Calculated properties

## In2Al2N3P (space group P3m1), (11-20) surface plane, 6.8 Å thick
DFT-PBEsol results
VBM depth below vacuum: 4.9 eV

## Na2BaSiSe4 (space group I-42m), (100) surface plane, 7.4 Å thick
DFT-r2SCAN results
VBM depth below vacuum: 6.1 eV

## ordered GeS0.5Se0.5, 2D sheet
DFT (LDA) results
VBM depth below vacuum: 4.6 eV

## SrGaAlSe4 (space group P4/nbm), (100) surface plane, 15.3 Å thick
DFT-PBEsol results
VBM depth below vacuum: 6.0 eV